non-crystalline InGaZnO4, Ga atom (neighbours O at 1.85, 1.86 and 1.87 Å; nearest metal Zn at 2.87 Å; 3.91 Å from the defect) with the most spin in its sphere at an O vacancy (charge +1; the missing O was bonded to 2 Ga and 1 Zn; nearest metals Ga at 2.3 Å, Zn at 2.7 Å, Ga at 3.2 Å, Ga at 3.3 Å and Zn at 3.5 Å) by HSE06 on r2SCAN geometries (remark: a learned potential made the glass; this form is never the stable one in HSE06) → net s spin on the atom (in its PAW sphere) 0.074 electrons, net p spin on the atom (in its PAW sphere) 0.103 electrons, net d spin on the atom (in its PAW sphere) 0.008 electrons